DFT results

optB88-vdW run on MgRh2NiC (P4/mmm), neutral Rh vacancy, 30-atom cell (remark: doubtful: the average over energy may be far from the value at the Fermi level itself, and can even change the other way) finished: density of states within about 0.4 eV of the Fermi level = 0.428 states/eV per atom